Computed values

formula	space group	case	functional	remark	result
Sr2TmTaO6	P21/c	-	Boltzmann equation in r2SCAN	-	share of the lattice thermal conductivity that is tunnelling between modes at 300 K by the Boltzmann equation in r2SCAN 14.47 %; ratio of the lattice thermal conductivity in r2SCAN at 300 K in the best direction to that in the worst 1.05; lattice thermal conductivity in r2SCAN at 300 K in the worst direction 3.36 W/(m K); mean width of the phonons, as a share of their frequency, in r2SCAN at 300 K 2.9 %; mean lattice thermal conductivity at 300 K by the Boltzmann equation in r2SCAN 3.42 W/(m K)
tetragonal silver gallium sulfide	-	-	a model fitted to full electron-phonon transport (PBEsol, on bands fitted to HSE06's)	-	best power factor with electrons, as a mean over directions, by a model fitted to full matrix elements 5.4 μW/(cm K²)
Cu2 Mg1 S1 Se3 Si1	Cm	-	r2SCAN	-	net moment 0.0 μB per atom
Al1 C3 N1 Si3	Pm	(001) face	r2SCAN	may be polar	surface energy 2.4 J/m²